Calculated properties

aqueous-phase scission of the germanium–silicon bond in GeH2(SiH3)-SiH3 (a molecular model for SiGe) by the F⁻ ion, 1 extra explicit H2O, 1 M etchant, direct path, no adduct | LC-ωPBE-D3(BJ)/SMD//B3LYP-D4 (remark: this method missed its lab check; with so few waters the barrier may be far off; ωB97M-V's barriers for Ge and SiGe are far above those from measured etch rates) | free energy of activation ΔG_act (25 °C, max. rise from reactants or any prior minimum): 149.9 kJ/mol | log₁₀(k_TST/s⁻¹) per bond (25 °C, [etchant] = 1 M): -13.5